First-principles data

Q: What does r²SCAN give for HgAg$_2$GeSe$_4$ (I$\bar{4}$, #82)?
A: The formation energy per atom is -0.3 eV atom⁻¹.

Q: What does r²SCAN give for sodalite-type Al$_6$Ca$_4$O$_{12}$S (I$\bar{4}$3m, #217)?
A: The formation energy per atom is -3.2 eV atom⁻¹.

Q: What does HSE06+D3 give for Sb$_2$SeS$_2$ (P2$_1$/m, #11) (non-spin-polarized)?
A: The formation energy per atom is -0.2 eV atom⁻¹.

Task: estimate the r²SCAN+rVV10 result for In$_2$Ca$_2$SeS$_4$ (P$\bar{3}$m1, #164).
Answer: compression modulus 42 GPa